Simulation summary

LAK predicts that BaGa2 (Fd-3m) has a cell volume per atom of 26.6 Å3/atom.

r2SCAN+rVV10 gives Br6In2KLa (R3) a computed Eg (direct) of 3.320 eV.

HSE06 hybrid DFT gives CsO2PS (Immm) a crystallographic density Dx of 2.813 g/cc, a nearest-neighbor distance averaged over all atoms of 1.992 Å, a lattice parameter a of 7.079 Å, a cell parameter along the c axis of 8.927 Å, a mean nearest-neighbour distance of S of 2.132 Å and a mean nearest-neighbour distance of O of 1.489 Å.

DFT-LDA gives ordered InP0.5Sb0.5 (C2/m) a lowest zone-centre optic mode frequency (negative when imaginary) of 81.09 cm^-1.